Calculated properties

Calculations on TlAsP$_{2}$Se$_{6}$ (space group P2$_{1}$) with r2SCAN+rVV10 yield an occupation n_3p per P atom of 3.0, an occupation n_4p per Se atom of 4.3 and a centre of gravity of the occupied Se 4p states with respect to the top of the valence band of -2.54 eV.

Calculations on KCuF$_{6}$ (space group R$\bar{3}$m) with r²SCAN yield an occupation n_3p per K atom of 6.0, a centre of gravity of the occupied K 3p states with respect to the top of the valence band of -8.92 eV, an occupation n_3d per Cu atom of 8.4, a centre of gravity of the occupied Cu 3d states with respect to the top of the valence band of -4.99 eV, an occupation n_2p per F atom of 5.5 and a centre of gravity of the occupied F 2p states with respect to the top of the valence band of -1.51 eV.

Calculations on K4Pa3PuTe8 (space group R-3m) with r2SCAN+rVV10 yield an occupation n_5f per Pu atom of 5.6, a normalized first moment of the occupied Pu 5f projected density of states about E$_{F}$ of -0.78 eV, an occupation n_5s per Te atom of 1.7, a normalized first moment of the occupied Te 5s projected density of states about E$_{F}$ of -11.50 eV, an occupation n_5p per Te atom of 4.6 and a normalized first moment of the occupied Te 5p projected density of states about E$_{F}$ of -3.13 eV.

Calculations on Na2LiPuBr6 (space group R3) with r2SCAN+U yield an occupation n_6d per Pu atom of 1.9, an occupation n_5f per Pu atom of 5.2, a centre of gravity of the occupied Pu 5f states with respect to the top of the valence band of -0.56 eV, an occupation n_4p per Br atom of 5.5 and a centre of gravity of the occupied Br 4p states with respect to the top of the valence band of -1.96 eV.

Calculations on Tl$_{3}$La$_{2}$CeTe$_{6}$ (space group C2/m) with r2SCAN+rVV10 yield an occupation n_5d per Ce atom of 1.8, an occupation n_4f per Ce atom of 1.2, a centre of gravity of the occupied Ce 4f states with respect to the top of the valence band of -0.12 eV, an occupation n_5s per Te atom of 1.7, a centre of gravity of the occupied Te 5s states with respect to the top of the valence band of -10.60 eV and an occupation n_5p per Te atom of 4.5.

Calculations on SmRuGe (space group Pnma) with r²SCAN yield an occupation n_5d per Sm atom of 2.2, a normalized first moment of the occupied Sm 5d projected density of states about E$_{F}$ of -2.21 eV, an occupation n_4d per Ru atom of 7.4, a normalized first moment of the occupied Ru 4d projected density of states about E$_{F}$ of -2.00 eV, an occupation n_4s per Ge atom of 1.3 and a normalized first moment of the occupied Ge 4s projected density of states about E$_{F}$ of -8.95 eV.

With r2SCAN+rVV10, we obtain for C$_{9}$H$_{15}$NO$_{4}$ (space group P$\bar{1}$) an occupation n_2p per N atom of 3.0 and a centre of gravity of the occupied N 2p states with respect to the top of the valence band of -7.17 eV.

With r2SCAN+rVV10, we obtain for BaRhBi$_{2}$ (space group Cmcm) an occupation n_6p per Bi atom of 3.6 and a normalized first moment of the occupied Bi 6p projected density of states about E$_{F}$ of -2.77 eV.

With r²SCAN, we obtain for Zr$_{2}$PTe (space group P6$_{3}$/mmc) an occupation n_4d per Zr atom of 3.2, a normalized first moment of the occupied Zr 4d projected density of states about E$_{F}$ of -3.13 eV, an occupation n_3p per P atom of 3.7, a normalized first moment of the occupied P 3p projected density of states about E$_{F}$ of -4.42 eV, an occupation n_5s per Te atom of 1.7 and a normalized first moment of the occupied Te 5s projected density of states about E$_{F}$ of -12.62 eV.

With r2SCAN+rVV10, we obtain for C$_{19}$H$_{10}$O$_{3}$ (space group P$\bar{1}$) an occupation n_2p per C atom of 2.6, a centre of gravity of the occupied C 2p states with respect to the top of the valence band of -5.35 eV, an occupation n_1s per H atom of 0.7, a centre of gravity of the occupied H 1s states with respect to the top of the valence band of -6.43 eV, an occupation n_2p per O atom of 4.2 and a centre of gravity of the occupied O 2p states with respect to the top of the valence band of -5.01 eV.

Calculations on Sc$_{5}$Co$_{2}$In$_{2}$Ga (space group P4/mbm) with r²SCAN yield an occupation n_3d per Sc atom of 1.9, a normalized first moment of the occupied Sc 3d projected density of states about E$_{F}$ of -1.69 eV, an occupation n_3d per Co atom of 8.0, a normalized first moment of the occupied Co 3d projected density of states about E$_{F}$ of -1.78 eV, an occupation n_5s per In atom of 1.2 and a normalized first moment of the occupied In 5s projected density of states about E$_{F}$ of -5.82 eV.

Calculations on NaAc$_{2}$WO$_{6}$ (space group R$\bar{3}$) with r2SCAN+U yield an occupation n_2p per O atom of 4.8 and a centre of gravity of the occupied O 2p states with respect to the top of the valence band of -4.07 eV.